Computed values

Cu₂GdGe₂Lu (space group Pmn2₁) by r²SCAN → largest atomic moment 7.05 μB, magnetisation 0.74 T, size of the spin polarisation at Fermi level 54 %, lead of parallel spins over the best other order 3 meV per magnetic atom